DFT results

Au2BiSr2, thin (110)-oriented layer, about 14 Å thick (on the ordered crystal's own axes), with Ba for the outermost Sr
functional: HSE
density of states within about 0.2 eV of the Fermi level: 0.274 states/eV per atom

Ge2NiPtRh2 (P-4m2, no. 115)
functional: PET-OMat-S (machine-learned potential)
shear modulus (Hill average): 59.54 GPa
Young's modulus (Hill average): 160.1 GPa
energy of mixing from RhPtGe and RhNiGe in the F-43m structure: 10.00 meV/atom
Poisson's ratio (Hill average): 0.344
longitudinal speed of sound in a polycrystal: 4.832 km/s
transverse speed of sound in a polycrystal: 2.354 km/s

IrRhPd (P-3m1), (10-10) surface, 7.0 Å film
functional: BEEF-vdW
work function: 5.3 eV

Au3RbSe2 (P-3m1, no. 164)
functional: GGA-PBEsol
elastic constant C44: 11.43 GPa
Poisson's ratio (Hill average): 0.300
longitudinal speed of sound in a polycrystal: 1.750 km/s
transverse speed of sound in a polycrystal: 0.935 km/s
elastic Debye temperature: 102.4 K

(100) copper(II) tantalate surface (Imm2, no. 44), 8.5 Å film
functional: r²SCAN
electron affinity: 6.2 eV

(11-20) CdHgSSe surface (P3m1, no. 156), 8.5 Å film
functional: HSE
calculated band gap: 2.1 eV

As8GaIn7 (Cm, no. 8), point defect Cd_In (site 4 of 5), 7.14% Cd
functional: HSE
calculated widest gap near the Fermi level: 0.289 eV
calculated gap between filled and empty levels: 0.000 eV

HfNb2Se6 (C2/m, no. 12), two-dimensional crystal, 2 layers
functional: r²SCAN+SOC
density of states within about 0.2 eV of the Fermi level: 0.558 states/eV per atom

T′-La438, point defect Zn_Ni (site 1 of 2), 1 in 6
functional: vdW-DF-C09
density of states within about 0.4 eV of the Fermi level: 0.257 states/eV per atom
spin polarisation near the Fermi level: -22.80 %
net spin moment of the cell: 1.918 μB
largest spin moment on one atom: 0.399 μB

Ag2InLa5 (I4/mcm, no. 140), neutral point defect Ag_La (14-fold site), 32-atom cell, from the pure elements
functional: HSE
remark: doubtful: it includes the strain energy of another functional's geometry
formation energy: 0.0 eV

CsF6KSe (P312, no. 149), neutral point defect Li_i, 27-atom cell
functional: r²SCAN
calculated widest gap near the Fermi level: 2.838 eV
calculated gap between filled and empty levels: 0.018 eV

CsF6Re (R-3, no. 148)
functional: GGA-PBEsol
largest spin moment on one atom: 1.080 μB

MoNiSi (Pnma, no. 62)
functional: PET-OMat-S (machine-learned potential)
volume: 13 Å³ per atom

(11-20) lithium sulfide surface (P6_3/mmc, no. 194), 7.8 Å film
functional: HSE06@PBE
electron affinity: 1.5 eV

Sc3As2 (Pnma), (010) surface, 5.8 Å film
functional: HSE
remark: doubtful: it includes the strain energy of another functional's geometry
surface energy: 1.5 J/m²

AgPtRh (P2/m, no. 10)
functional: r²SCAN
density of states within about 0.4 eV of the Fermi level: 1.185 states/eV per atom